When SnGaCa$_4$ (C2/c) is calculated with r2SCAN meta-GGA, the PDOS(E$_F$) of calcium 3d orbitals per eV per atom of Ca is 0.30, the PDOS(E$_F$) of gallium 4s orbitals per eV per atom of Ga is 0.030, the PDOS(E$_F$) of gallium 4p orbitals per eV per atom of Ga is 0.36, the PDOS(E$_F$) of tin 5s orbitals per eV per atom of Sn is 0.023 and the PDOS(E$_F$) of tin 5p orbitals per eV per atom of Sn is 0.11.
When HfCrGa5 (P4/mmm) is calculated with r2SCAN meta-GGA, the PDOS(E$_F$) of hafnium 5d orbitals per eV per atom of Hf is 0.43, the PDOS(E$_F$) of chromium 3d orbitals per eV per atom of Cr is 0.59, the PDOS(E$_F$) of gallium 4s orbitals per eV per atom of Ga is 0.034 and the PDOS(E$_F$) of gallium 4p orbitals per eV per atom of Ga is 0.18.
We ran r2SCAN+rVV10 on MnCuTlTe$_2$Se (P2$_1$/m) and found that its PDOS(E$_F$) of thallium 6s orbitals per eV per atom of Tl is 0.077, its PDOS(E$_F$) of thallium 6p orbitals per eV per atom of Tl is 0.12, its PDOS(E$_F$) of copper 3d orbitals per eV per atom of Cu is 0.21, its PDOS(E$_F$) of manganese 3d orbitals per eV per atom of Mn is 0.26, its PDOS(E$_F$) of tellurium 5s orbitals per eV per atom of Te is 0.011 and its PDOS(E$_F$) of tellurium 5p orbitals per eV per atom of Te is 0.51.
When Ag$_3$MgLa$_4$ (Pmmm) is calculated with r2SCAN meta-GGA, the PDOS(E$_F$) of lanthanum 5d orbitals per eV per atom of La is 1.23, the PDOS(E$_F$) of lanthanum 4f orbitals per eV per atom of La is 0.11 and the PDOS(E$_F$) of silver 4d orbitals per eV per atom of Ag is 0.078.
When Sr2PtCu3Ge4 (P-4m2) is calculated with r2SCAN meta-GGA, the PDOS(E$_F$) of strontium 4d orbitals per eV per atom of Sr is 0.42, the PDOS(E$_F$) of platinum 5d orbitals per eV per atom of Pt is 0.46, the PDOS(E$_F$) of copper 3d orbitals per eV per atom of Cu is 0.15, the PDOS(E$_F$) of germanium 4s orbitals per eV per atom of Ge is 0.070 and the PDOS(E$_F$) of germanium 4p orbitals per eV per atom of Ge is 0.50.
When Sn$_2$GaSr (C2/c) is calculated with r2SCAN meta-GGA, the PDOS(E$_F$) of strontium 4d orbitals per eV per atom of Sr is 0.31, the PDOS(E$_F$) of gallium 4s orbitals per eV per atom of Ga is 0.056, the PDOS(E$_F$) of gallium 4p orbitals per eV per atom of Ga is 0.28, the PDOS(E$_F$) of tin 5s orbitals per eV per atom of Sn is 0.063 and the PDOS(E$_F$) of tin 5p orbitals per eV per atom of Sn is 0.46.
We ran r2SCAN meta-GGA on Nb6MoRh (I4/mmm) and found that its PDOS(E$_F$) of niobium 4d orbitals per eV per atom of Nb is 0.54, its PDOS(E$_F$) of molybdenum 4d orbitals per eV per atom of Mo is 0.56 and its PDOS(E$_F$) of rhodium 4d orbitals per eV per atom of Rh is 0.45.
We ran r2SCAN meta-GGA on Al$_2$Pd$_9$V (P4/mmm) and found that its PDOS(E$_F$) of vanadium 3d orbitals per eV per atom of V is 1.13, its PDOS(E$_F$) of palladium 4d orbitals per eV per atom of Pd is 0.54 and its PDOS(E$_F$) of aluminum 3p orbitals per eV per atom of Al is 0.099.
When Ni$_2$YGe (Pnma) is calculated with r2SCAN meta-GGA, the PDOS(E$_F$) of yttrium 4d orbitals per eV per atom of Y is 0.48, the PDOS(E$_F$) of nickel 3d orbitals per eV per atom of Ni is 0.37, the PDOS(E$_F$) of germanium 4s orbitals per eV per atom of Ge is 0.015 and the PDOS(E$_F$) of germanium 4p orbitals per eV per atom of Ge is 0.29.
When GaRhTi$_2$ (F$\bar{4}$3m) is calculated with r2SCAN meta-GGA, the PDOS(E$_F$) of titanium 3d orbitals per eV per atom of Ti is 0.90, the PDOS(E$_F$) of rhodium 4d orbitals per eV per atom of Rh is 0.40, the PDOS(E$_F$) of gallium 4s orbitals per eV per atom of Ga is 0.008 and the PDOS(E$_F$) of gallium 4p orbitals per eV per atom of Ga is 0.086.
We ran r2SCAN meta-GGA on Ti2WAu (P4/mmm) and found that its PDOS(E$_F$) of titanium 3d orbitals per eV per atom of Ti is 0.87, its PDOS(E$_F$) of tungsten 5d orbitals per eV per atom of W is 0.58 and its PDOS(E$_F$) of gold 5d orbitals per eV per atom of Au is 0.15.
When Y2Fe6Ge3 (P-62m) is calculated with r2SCAN meta-GGA, the PDOS(E$_F$) of yttrium 4d orbitals per eV per atom of Y is 0.55, the PDOS(E$_F$) of iron 3d orbitals per eV per atom of Fe is 0.59, the PDOS(E$_F$) of germanium 4s orbitals per eV per atom of Ge is 0.014 and the PDOS(E$_F$) of germanium 4p orbitals per eV per atom of Ge is 0.29.
When In$_4$La$_9$ (I4/m) is calculated with r2SCAN meta-GGA, the PDOS(E$_F$) of lanthanum 5d orbitals per eV per atom of La is 1.12, the PDOS(E$_F$) of lanthanum 4f orbitals per eV per atom of La is 0.12, the PDOS(E$_F$) of indium 5s orbitals per eV per atom of In is 0.028 and the PDOS(E$_F$) of indium 5p orbitals per eV per atom of In is 0.43.
When W$_{14}$Na$_5$O$_{44}$ (P$\bar{1}$) is calculated with r2SCAN+U, the PDOS(E$_F$) of tungsten 5d orbitals per eV per atom of W is 0.15 and the PDOS(E$_F$) of oxygen 2p orbitals per eV per atom of O is 0.017.
When Al$_2$GaCa (Pnma) is calculated with r2SCAN meta-GGA, the PDOS(E$_F$) of calcium 3d orbitals per eV per atom of Ca is 0.23, the PDOS(E$_F$) of gallium 4s orbitals per eV per atom of Ga is 0.019, the PDOS(E$_F$) of gallium 4p orbitals per eV per atom of Ga is 0.34 and the PDOS(E$_F$) of aluminum 3p orbitals per eV per atom of Al is 0.22.
We ran r2SCAN meta-GGA on SrPt5Sb2 (Immm) and found that its PDOS(E$_F$) of strontium 4d orbitals per eV per atom of Sr is 0.28, its PDOS(E$_F$) of platinum 5d orbitals per eV per atom of Pt is 0.62, its PDOS(E$_F$) of antimony 5s orbitals per eV per atom of Sb is 0.059 and its PDOS(E$_F$) of antimony 5p orbitals per eV per atom of Sb is 0.56.
When Al$_7$Cu$_5$Np (Imm2) is calculated with r2SCAN meta-GGA, the PDOS(E$_F$) of neptunium 6d orbitals per eV per atom of Np is 0.42, the PDOS(E$_F$) of neptunium 5f orbitals per eV per atom of Np is 0.48, the PDOS(E$_F$) of copper 3d orbitals per eV per atom of Cu is 0.062 and the PDOS(E$_F$) of aluminum 3p orbitals per eV per atom of Al is 0.18.
When SrSc5Al3 (P63/mcm) is calculated with r2SCAN meta-GGA, the PDOS(E$_F$) of scandium 3d orbitals per eV per atom of Sc is 1.14, the PDOS(E$_F$) of strontium 4d orbitals per eV per atom of Sr is 0.59 and the PDOS(E$_F$) of aluminum 3p orbitals per eV per atom of Al is 0.21.
When Pb$_3$Rb$_5$Br$_{12}$ (P$\bar{6}$2m) is calculated with r2SCAN+rVV10, the PDOS(E$_F$) of lead 6s orbitals per eV per atom of Pb is 0.51, the PDOS(E$_F$) of lead 6p orbitals per eV per atom of Pb is 0.005 and the PDOS(E$_F$) of bromine 4p orbitals per eV per atom of Br is 0.55.
When Sn$_5$Co$_6$Sm$_3$ (Immm) is calculated with r2SCAN meta-GGA, the PDOS(E$_F$) of samarium 5d orbitals per eV per atom of Sm is 0.60, the PDOS(E$_F$) of cobalt 3d orbitals per eV per atom of Co is 0.87, the PDOS(E$_F$) of tin 5s orbitals per eV per atom of Sn is 0.029 and the PDOS(E$_F$) of tin 5p orbitals per eV per atom of Sn is 0.30.
When ZnRhTi$_2$ (P4/mmm) is calculated with r2SCAN meta-GGA, the PDOS(E$_F$) of titanium 3d orbitals per eV per atom of Ti is 1.00, the PDOS(E$_F$) of rhodium 4d orbitals per eV per atom of Rh is 0.65 and the PDOS(E$_F$) of zinc 3d orbitals per eV per atom of Zn is 0.008.
When Cu$_4$Sc$_3$Si$_2$ (P$\bar{6}$2m) is calculated with r2SCAN meta-GGA, the PDOS(E$_F$) of scandium 3d orbitals per eV per atom of Sc is 0.74, the PDOS(E$_F$) of copper 3d orbitals per eV per atom of Cu is 0.14 and the PDOS(E$_F$) of silicon 3p orbitals per eV per atom of Si is 0.28.
When Ti$_2$ScN$_2$ (Immm) is calculated with r2SCAN meta-GGA, the PDOS(E$_F$) of scandium 3d orbitals per eV per atom of Sc is 0.48, the PDOS(E$_F$) of titanium 3d orbitals per eV per atom of Ti is 0.92 and the PDOS(E$_F$) of nitrogen 2p orbitals per eV per atom of N is 0.061.
We ran r2SCAN meta-GGA on Sc$_5$Te (Cm) and found that its PDOS(E$_F$) of scandium 3d orbitals per eV per atom of Sc is 0.69, its PDOS(E$_F$) of tellurium 5s orbitals per eV per atom of Te is 0.005 and its PDOS(E$_F$) of tellurium 5p orbitals per eV per atom of Te is 0.051.